Calculated properties

Q: What does optB88-vdW//r²SCAN+rVV10 give for the reaction Ti(NMe2)4 → C8H23N4Ti* + H* (by C-H scission; Ti(NMe2)4 = tetrakis(dimethylamido)titanium) at a full inhibitor layer of (dimethylamino)trimethylsilane (bound by SiMe3(NMe2) → SiC5H14N* + ½ H2; 1.9 per nm²) on clean (0001) surface of ruthenium (1.57 nm² cell) (remark: not checked against measurements; the inhibitors move aside, over an unknown barrier)?
A: The transition-state energy (relative to the separated reactants) is 0.62 eV, the activation barrier (from the adsorbed state) is 1.46 eV, the shift of the transition-state energy by the inhibitor (inhibited less uninhibited surface, each at its best site) is 3.15 eV and the reaction energy (from the separated reactants to the adsorbed products) is 0.07 eV.

Q: What does HSE06-D3(BJ)//r²SCAN+rVV10 give for the reaction N-H* + HfCp2Cl2 → N-Hf(C5H5)2Cl* + HCl (HfCp2Cl2 = dichlorobis(cyclopentadienyl)hafnium) at a full inhibitor layer of acetic acid (bound by AcOH + NH2* → C2H3O2* + NH3; 4.3 per nm²), less one molecule per cell, on amorphous Si3N4, surface groups: 4.3 NH2/nm² + 4.3 NH/nm² (1.16 nm² cell) (remark: not checked against measurements; its edge-sharing tetrahedra may be unusually reactive; one patch of a glass that a learned potential made; the slab has a lower form)?
A: The transition-state energy (relative to the separated reactants) is 2.06 eV, the activation barrier (from the adsorbed state) is 3.17 eV, the shift of the transition-state energy by the inhibitor (inhibited less uninhibited surface, each at its best site) is 2.26 eV and the reaction energy (from the separated reactants to the separated products) is 0.92 eV.

Task: estimate the r²SCAN+rVV10 result for the reaction O-[C3H9Si]* + Ru(acac)2(CO)2 → O-Ru(acac)(CO)2* + [C3H9Si]acac (Ru(acac)2(CO)2 = bis(acetylacetonato)dicarbonylruthenium) at a full inhibitor layer of (dimethylamino)trimethylsilane (bound by SiMe3(NMe2) + H* → SiC3H9* + C2H7N; 2.8 per nm²) on a-SiO2 with a surface OH coverage of 4.1 per nm² (1.45 nm² cell) (remark: not checked against measurements; from a constrained structure, not a true saddle; one patch of a glass that a learned potential made; the slab has a lower form).
Answer: transition-state energy (relative to the separated reactants) 3.06 eV and activation barrier (from the adsorbed state) 3.87 eV

Q: What does r²SCAN+rVV10 give for the reaction HfCl4 → HfCl3* + Cl* at a full inhibitor layer of butanal (bound by butanal → C4H7O* + H*; 3.8 per nm²), less one molecule per cell, on bare C54-TiSi2(001) (1.57 nm² cell) (remark: not checked against measurements; other bonds change too; the inhibitors move aside, over an unknown barrier; the slab has a lower form)?
A: The transition-state energy (relative to the separated reactants) is -2.12 eV, the shift of the transition-state energy by the inhibitor (inhibited less uninhibited surface, each at its best site) is 1.28 eV and the reaction energy (from the separated reactants to the adsorbed products) is -2.15 eV.

Q: What does rev-vdW-DF2//r²SCAN+rVV10 give for the reaction Ru(tmm)(CO)3 → Ru(tmm)(CO)2* + CO* (Ru(tmm)(CO)3 = tricarbonyl(trimethylenemethane)ruthenium) at a full inhibitor layer of hexafluoroacetylacetone (enol) (bound by Hhfac → C5HO2F6* + ½ H2; 2.8 per nm²), less one molecule per cell, on clean TiN (100) facet (1.78 nm² cell) (remark: not checked against measurements; its electronic state is in doubt; the inhibitors move aside, over an unknown barrier)?
A: The transition-state energy (relative to the separated reactants) is 1.20 eV, the activation barrier (from the adsorbed state) is 1.61 eV, the shift of the transition-state energy by the inhibitor (inhibited less uninhibited surface, each at its best site) is 1.50 eV and the reaction energy (from the separated reactants to the adsorbed products) is 0.87 eV.

Task: estimate the rev-vdW-DF2//r²SCAN+rVV10 result for the reaction AlMe3 → AlMe2* + Me* (AlMe3 = trimethylaluminium) at a full inhibitor layer of bis(dimethylamino)dimethylsilane (bound by SiMe2(NMe2)2 → SiC4H12N* + C2H6N*; 1.3 per nm²), less one molecule per cell, on bare W(110) (1.48 nm² cell) (remark: not checked against measurements; from a constrained structure, not a true saddle).
Answer: transition-state energy (relative to the separated reactants) -1.68 eV and activation barrier (from the adsorbed state) 0.21 eV

Task: estimate the rev-vdW-DF2//r²SCAN+rVV10 result for the reaction HfCp(NMe2)3 → C11H22HfN3* + H* (by C-H scission; HfCp(NMe2)3 = (cyclopentadienyl)tris(dimethylamido)hafnium) at a full inhibitor layer of hexanethiol (bound by HexSH → C6H13S* + ½ H2; 6.1 per nm²) on bare Cu(111) (1.48 nm² cell) (remark: not checked against measurements; a surface atom is drawn up, over an unknown barrier; from a constrained structure, not a true saddle; its electronic state is in doubt).
Answer: transition-state energy (relative to the separated reactants) 4.33 eV, activation barrier (from the adsorbed state) 4.75 eV and shift of the transition-state energy by the inhibitor (inhibited less uninhibited surface, each at its best site) 4.67 eV

Task: estimate the ωB97M-V//r²SCAN+rVV10 result for the reaction O-H* + HfCl4 → O-HfCl3* + HCl (first ligand exchange) on OH-terminated amorphous InGaZnO4 (6.9 OH/nm²) (1.16 nm² cell) (remark: r2SCAN+rVV10 missed its lab check on barriers; one patch of a glass that a learned potential made).
Answer: transition-state energy (relative to the separated reactants) -1.53 eV and reverse barrier (from the adsorbed products) 0.41 eV

Task: estimate the rev-vdW-DF2 on r²SCAN+rVV10 geometries result for the reaction Si-N + NH3 → Si-NH2 + H-N of one molecule with one Si-N bond in H-containing amorphous SiBCN (8 at.% H, simulated as Si28B24N54C8H10) (lowest found in a search over such bonds) (remark: barely checked against measurements; the glass is a bond-switching model; this glass's gap and easiest reactions may be those of defects; probably about 0.2 eV too low, to judge by coupled cluster on molecules).
Answer: transition-state energy (relative to the free gas and the empty glass) -0.59 eV

Q: What does r²SCAN+rVV10 give for the reaction [C5H14NSi]* + Ru(EtCp)2 → EtCp* + [C5H14NSi]Ru(EtCp)* (Ru(EtCp)2 = bis(ethylcyclopentadienyl)ruthenium) at a full inhibitor layer of (dimethylamino)trimethylsilane (bound by SiMe3(NMe2) → SiC5H14N* + ½ H2; 2.0 per nm²) on clean (110) surface of molybdenum (1.54 nm² cell) (remark: not checked against measurements; from a constrained structure, not a true saddle)?
A: The transition-state energy (relative to the separated reactants) is 3.69 eV and the activation barrier (from the adsorbed state) is 4.47 eV.

Task: estimate the r²SCAN+rVV10 result for the reaction Si-O + H2 → Si-H + H-O of one molecule with one Si-O bond in organosilica glass (SiCOH) with Si:CH3 = 3:1 (model composition Si30C10O55H30) (at one 1.61 Å bond picked as typical, with the attacked Si bonded to 4 O, and the leaving O to 2 Si at an angle of 142° to the bond) (remark: barely checked against measurements; the glass is a bond-switching model; probably about 0.2 eV too low, to judge by coupled cluster on molecules).
Answer: transition-state energy (relative to the free gas and the empty glass) 2.60 eV and activation barrier (from the molecule's lowest state beside the bond) 2.70 eV

Q: What does PBE0-D3(BJ) on r²SCAN+rVV10 geometries give for the reaction Si-CH3 + HF → Si-F + CH4 of one molecule with one Si-CH3 bond in methylated silica glass (SiCOH) with three Si atoms for every two methyl groups (simulation cell Si27C18O45H54) (lowest found in a search over such bonds) (remark: barely checked against measurements; the glass is a bond-switching model; probably about 0.2 eV too low, to judge by coupled cluster on molecules)?
A: The transition-state energy (relative to the free gas and the empty glass) is 1.45 eV.

Task: estimate the optB88-vdW//r²SCAN+rVV10 result for the reaction O-H* + InMe3 → O-InMe2* + CH4 (InMe3 = trimethylindium) on amorphous Al2O3 with 7.2 OH per nm² (1.11 nm² cell) (remark: r2SCAN+rVV10 missed its lab check on barriers; one patch of a glass that a learned potential made; the slab has a lower form).
Answer: transition-state energy (relative to the separated reactants) -0.88 eV

Task: estimate the rev-vdW-DF2 on r²SCAN+rVV10 geometries result for the reaction Si-N + H2O → Si-OH + H-N of one molecule with one Si-N bond in a-SiN:H with 20 at.% H (Si44N62H26 model) (at one 1.71 Å bond picked as typical, with the attacked Si bonded to 4 N, and the leaving N to 3 Si at angles of 111° and 131° to the bond) (remark: barely checked against measurements; the glass is a bond-switching model; other bonds change too; probably about 0.2 eV too low, to judge by coupled cluster on molecules; the attacked bond doesn't fully break).
Answer: transition-state energy (relative to the free gas and the empty glass) 1.97 eV and activation barrier (from the molecule's lowest state beside the bond) 1.45 eV

Task: estimate the rev-vdW-DF2 on r²SCAN+rVV10 geometries result for the reaction Si-O + HF → Si-F + H-O of one molecule with one Si-O bond in borosilicate glass with an atomic ratio B:Si = 4:15 (modeled as Si30B8O72) (lowest found in a search over such bonds) (remark: barely checked against measurements; the glass is a bond-switching model; probably about 0.2 eV too low, to judge by coupled cluster on molecules).
Answer: transition-state energy (relative to the free gas and the empty glass) 0.60 eV

Task: estimate the r²SCAN on r²SCAN+rVV10 geometries result for the reaction Si-O + NH3 → Si-NH2 + H-O of one molecule with one Si-O bond in amorphous SiOC (9 at.% C, no H, modeled as Si42C10O64) (lowest found in a search over such bonds) (remark: barely checked against measurements; the glass is a bond-switching model; probably about 0.2 eV too low, to judge by coupled cluster on molecules).
Answer: transition-state energy (relative to the free gas and the empty glass) -0.21 eV